Simulation summary

rhodium (Fm$\bar{3}$m, cubic), randomly distributed substitutional Zn on Rh sites, 5.8 per 100 lattice sites | r2SCAN on PBEsol geometries | rough share of the projected density of states at the Fermi level (on Rh): 100 % | rough share of the projected density of states at the Fermi level (on Zn): 0.0 %